[HSE06 on r2SCAN geometries] amorphous InGaZnO4 of low density (5.53 g/cm³), O atom (bonded to 2 Ga and 1 Zn; 3.18 Å from the defect) at interstitial H (charge +1; as a hydroxyl; nearest metals Ga at 2.4 Å, Ga at 2.6 Å, Zn at 2.6 Å, Zn at 2.9 Å and Ga at 3.0 Å) (remark: such values missed their lab check; a learned potential made the glass): ¹⁷O quadrupolar coupling constant C_Q = 5.60 MHz
[HSE06-D3(BJ)//r2SCAN+rVV10] dried amorphous SiO2, with strained, exposed Si and 1.4 free OH per nm², reaction B2H6 → B2H5* + H* (in which further bonds part too, opening one of the surface's Si-O bonds), 1.45 nm² cell (remark: not checked against measurements; one patch of a glass that a learned potential made; other bonds change too; the slab has a lower form): ΔE_r for forming the adsorbed products from the non-interacting reactants = -1.70 eV